CdZn2S3 in Cc, at 8 GPa
functional: PBEsol
atomic volume: 19.1 Å3/atom

cubic zinc selenide, +1.8% shear strain between [110] and [001]
functional: r2SCAN
total energy per atom referenced to zero strain: 0.942 meV/atom
shear component of the stress tensor: 0.738 GPa